crystal, case, theory, remark, "d_TS(Si-Cl), breaking bond [Å]", magnitude of the TS imaginary frequency with the slab atoms held fixed [1/cm], "Q_ads^TS (Bader, net) [e]", zero-point energy contribution to the forward activation barrier [eV]
"SiH3Cl* → SiH3* + Cl* on Si-terminated RhSi(011) (MnP type, b < a < c) with 10.1 F nm⁻² preadsorbed", 1.58 nm² of surface per periodic cell, rev-vdW-DF2, "the layer has a lower arrangement that the search missed; the barrier may be too high, as the path starts above the reactants' lowest state; the surface itself rearranges; counts from the reactant's rearranged layer; the top may be too high, as its layer is in a higher form than the reactant's; may include a further rebuilding of the surface; a lower path, on which other bonds change too, may exist; DFT didn't follow the whole path", 2.54, 273, -0.02, -0.05